Computed values

[MS0] intermetallic BaIr (space group P63/mmc), neutral Ir monovacancy (V_Ir) (site 1 of 2), cell size N_atoms = 32: near-Fermi-level density of states (DOS, window half-width ≈ 0.4 eV) = 1.102 states/eV per atom